Crystal; System; Theory; Remark; Result
breakup of surface-bound CH3OH into adsorbed CH3 and OH fragments on the (110) face of molybdenum already carrying 1.7 C6H6 per square nanometer; 1.75 nm² surface supercell; rev-vdW-DF2; "this method missed its lab check on clean surfaces' barriers; the program warned about an electronic state; the clean surface's cell may differ in width"; E_TS(covered) − E_TS(clean), both relative to the gas phase 0.03 eV
In-Ga-Zn oxide (amorphous, 3:2:1 metal atomic ratio); "O atom (of a hydroxyl; neighbours Ga at 1.93 Å (which has 5 O), In at 2.23 Å (6 O); H at 0.987 Å; 0.99 Å from the defect) at interstitial H (charge +1; as a hydroxyl; nearest metals Ga at 2.4 Å, In at 2.6 Å, Ga at 2.7 Å, Ga at 3.1 Å and Ga at 3.2 Å), 1 eV broadening, energies calibrated against the measured ZnO peak"; LAK with a full core hole on r2SCAN geometries; "such values missed their lab check; a learned potential made the glass; includes a lasting rearrangement of the glass"; "O K-edge XANES onset energy at σ = 0.25 Mb 533.59 eV; spectral centroid E_c of the oxygen K-edge absorption in the range 528 to 548 eV 539.28 eV; O K-edge XAS peak position (1st of 3 peaks) 536.3 eV; energy of the 2nd of 3 maxima in the oxygen K-edge X-ray absorption spectrum 538.6 eV; energy position of peak 3 of 3 in the O K-edge absorption spectrum 544.5 eV"